Simulation summary

Ga2AlN3 [No. 156], ordered, space group P3m1, 17% unlike pairs
functional: PET-OMAD-S+D3(BJ) (machine-learned potential)
volume: 10.9 Å³/atom